First-principles data

Ge1 Ni5 Pt1 Si5 [Pm, no. 6], neutral platinum on the nickel site (Pt_Ni) (next to 1 Ge and 5 Si), 24-atom host supercell
functional: r2SCAN
average outward displacement of the defect's nearest neighbors: 0.078 Å
maximum atomic displacement in the host lattice: 0.099 Å

Ca2Pt4AuSn3 [P-4m2], neutral Pt vacancy (site 1 of 3), 30-atom cell, from the pure elements
functional: HSE06
remark: doubtful: it includes the strain energy of another functional's geometry
formation energy: 1.72 eV

Cu2 Mo1 Se4 [P-42m, no. 111]
functional: rev-vdW-DF2
heat of formation: -0.30 eV/atom

aluminium orthovanadate (AlVO4) [Cmcm, no. 63], (110)-oriented surface, 9.1 Å thin film
functional: PBEsol
E_vac − E_CBM: 6.55 eV

Ga2SbBi [I-42d]
functional: LDA
theoretical electronic band gap: 0.00 eV

Ac1 Cs1 S2(11-20) surface [R3m, no. 160], 4.4 Å thin film
functional: HSE06
theoretical electronic band gap: 3.34 eV

RaSr2F6 [I4/mmm], (100) surface, 8.4 Å film
functional: r2SCAN+rVV10
E_vac − E_CBM: 0.70 eV

Co2 Ge2 Nb1 V1 [Pm, no. 6], nickel at the cobalt position (Ni_Co) (site 1 of 8), 1/16 substitution
functional: HSE06
remark: doubtful: it includes the strain energy of another functional's geometry
substitution energy: 0.42 eV